DFT results

orthorhombic S1 Se1 Ta2 Ti2 (Imma) / HSE06+D3(BJ) / density of electronic states g(E) within roughly 0.4 eV on either side of the Fermi level 0.369 states/eV per atom / modulus of rigidity (Hill average) 86.29 GPa / isotropic Young's modulus in the Voigt–Reuss–Hill (VRH) scheme 208.8 GPa / maximum zone-centre vibrational frequency of the computational cell 367.2 cm^-1 / energy of mixing ΔE$_{mix}$ (reference states: TiTaSe and TiTaS, both in space group P4/nmm) 11.28 meV per atom / Poisson's ratio (Hill) 0.210
tetragonal In2 P1 Sb1 (I-42d) / PET-OMat-S (machine-learned potential) / C$_{44}$ 34.12 GPa / Poisson's ratio (Hill) 0.274 / empirical-model Hv 3.704 GPa / longitudinal sound velocity v$_{l}$ (polycrystalline) 3.925 km/s / transverse sound velocity v$_{t}$ of the polycrystalline aggregate 2.191 km/s / Debye temperature (elastic) 231.0 K
LaYV2O8 (I-4m2) / DFT (PBEsol) / E$_{f}$ -3.11 eV per atom
tetragonal Ag1 Ga2 Hf1 (P4/mmm) / vdW-DF3-opt1 / density of electronic states g(E) within roughly 0.2 eV on either side of the Fermi level 0.327 states/eV per atom
monoclinic Al1 In1 S2 Te1 (Cm) / r²SCAN+D3(BJ) (remark: doubtful: the cell and its end members may not have kept one structure) / energy of mixing ΔE$_{mix}$ (reference states: InAlS$_{3}$ and InAlTe$_{3}$, both in space group C2/m) 58.63 meV per atom
VZnGa2 (P4/mmm) / DFT (PBEsol) / bulk modulus B$_{0}$ 125 GPa
trigonal Ge3 Si2 Sn1 (P3m1), ε$_{biax}$ = -0.5% in the (0001) plane / MS0 / mean atomic volume 23.4 Å³/atom
InGa4BP6 (P3m1) / DFT (LDA) / mean atomic volume 19.1 Å³/atom